gas-phase dissociation GeH2Ph → GeHPh + H; ωB97M-V//ωB97X-D3(BJ) (remark: not checked against measurements); bond dissociation energy at 0 K: 2.23 eV
wurtzite GaN with Sr on 4.17% of the cation sites and Si on 4.17% of the cation sites, stress-free, one quasi-random Ga44Sr2Si2N48 cell, single domain; HSE06 hybrid DFT (remark: not checked against measurements); piezoelectric constant e33: 0.75 C/m²; piezoelectric constant e31: -0.38 C/m²; piezoelectric constant e15: -0.32 C/m²; piezoelectric constant e31,f of a clamped film: -0.58 C/m²
one Y atom on suspended single-layer 1H-TaS<sub>2</sub> with two vertically aligned S vacancies, one per face; rev-vdW-DF2 (remark: the same calculation in r2SCAN+rVV10 missed its lab check; a lower state that displaces an atom of the sheet isn't counted); binding energy (at its deepest site, against the free atom, positive if bound): 6.38 eV; energy relative to bulk Y (at its deepest site): -2.15 eV; energy relative to an adatom on the pristine sheet (at its deepest site): 0.28 eV
decomposition of surface-bound CH<sub>2</sub>CHCO to surface-bound CHCHCO and hydrogen adatom on Rh(111); r²SCAN+rVV10//rev-vdW-DF2 (remark: the same calculation in rev-vdW-DF2 missed its lab check; the slab's lower magnetic state isn't used); activation barrier from the adsorbed reactant: 0.46 eV
decomposition of surface-bound HCOOH to surface-bound COOH and hydrogen adatom on Ir(111); harmonic transition-state theory on r²SCAN+rVV10//rev-vdW-DF2 (remark: the same calculation in rev-vdW-DF2 missed its lab check on barriers); log10 of the forward rate constant in s⁻¹ (200 °C): 5.9; log10 of the forward rate constant in s⁻¹ (300 °C): 7.0; log10 of the forward rate constant in s⁻¹ (400 °C): 7.7; log10 of the backward rate constant in s⁻¹ (300 °C, per site at unit coverages): -0.7; log10 of the reaction probability per collision from the gas (300 °C): -1.5
tantalum monoarsenide (I4<sub>1</sub>md, No. 109), free-standing [100] NW (diameter 0.62 nm), wire stoichiometry Ta<sub>3</sub>As<sub>3</sub>, 6 atoms in the 1D unit cell, temperature 300 K, axial current flow; RPBE on rescaled r²SCAN geometries (remark: not checked against measurements); ballistic conductance (Fermi level shifted by -0.2 eV): 4.99 G₀; ballistic conductance (Fermi level shifted by -0.1 eV): 4.99 G₀; ballistic conductance (Fermi level shifted by +0.1 eV): 4.97 G₀; ballistic conductance (Fermi level shifted by +0.2 eV): 4.42 G₀
the gas-phase reaction Al(CH3CH(CH3)O)(CH3)2 + Si(NH2)4 → Al(NHSi(NH2)3)(CH3CH(CH3)O)(CH3) + CH4, second reactant: a molecular model of an amino group; surface modeled: silicon nitride; ωB97X-D3(BJ) (remark: the new group bends back onto the metal, which a surface may not allow); Al-N distance (new bond in the first product): 1.85 Å; Al-N Mayer bond order (new bond in the first product): 0.87; Hirshfeld charge on the Al in the first product: 0.51 e
SiCl<sub>3</sub>N(CH<sub>3</sub>)<sub>2</sub>* dissociation to SiCl<sub>2</sub>N(CH<sub>3</sub>)<sub>2</sub>* + Cl* over the hexagonal MoSi<sub>2</sub>(10-11) surface with Si termination; rev-vdW-DF2 (remark: the saddle is mainly another motion than the bond's breaking); Si-Cl distance in the transition state (breaking bond): 2.19 Å; magnitude of the transition state's imaginary frequency (rigid slab): 44 cm-1; net Bader charge on the adsorbate in the transition state: -0.56 e; zero-point correction to the forward barrier: -0.01 eV